Calculated properties

[DFT-r2SCAN] MgCu2Ga intermetallic (C2/m): calculated VBM–CBM gap = 0.0 eV
[DFT-HSE06] MnCo intermetallic (Pmma), (001)-plane biaxial strain: +0.5%: calculated VBM–CBM gap = 0.0 eV
[r2SCAN+D3(BJ)] Hf2GeS4Se2 (Cm): mass per unit volume = 5.666 g/cc, average nearest-neighbour interatomic distance = 2.407 Å, a = 6.392 Å, lattice parameter b = 10.82 Å, c lattice constant = 6.067 Å, β angle of the conventional unit cell = 90.79 deg
[BLYP] In4GaAsSb4 (R3m): near-Fermi-level density of states (DOS, window half-width ≈ 0.2 eV) = 0.054 states/eV per atom